DFT results

HSE06-D3(BJ)//r²SCAN+rVV10 predicts that WF6 adsorbed on non-crystalline Al<sub>2</sub>O<sub>3</sub> with 7.2 surface OH groups per square nanometer (supercell area of 1.11 nm²) (remark: not checked against measurements; includes a surface proton's move; one patch of a glass that a learned potential made; the slab has a lower form) has an E<sub>ads</sub> of the molecule (negative = bound) of -1.86 eV.